DFT results

formula & symmetry & case & method & remark & CBM effective mass [m₀] \\
\hline
C10H6Se2 & P-1 & at 0.5 GPa & rVV10 & - & 1.26 \\
Al1 Cu2 Sc1 Se4 & I-42m & - & PBEsol & - & 0.93 \\
C$_4$H$_5$N$_2$O$_3$P & P2$_1$/c & at 2 GPa & LDA & - & 2.19 \\
Al1 As2 La1 O6 & R-3 & - & HSE06 & - & 1.03 \\
F4 Ga1 H2 K3 & C2/m & - & r2SCAN & - & 1.15 \\
benzene & Pbca & +2.25% biaxial strain in the (010) plane, other dimensions held & r²SCAN+D3(BJ) & - & 1.85 \\
potassium zirconium fluoride & P-62m & - & PBEsol+U & doubtful & 2.63 \\
Ba4Ca2SnGeTe8 & C2/m & +1.5% shear strain between [001] and [010] & PBEsol & - & 0.40 \\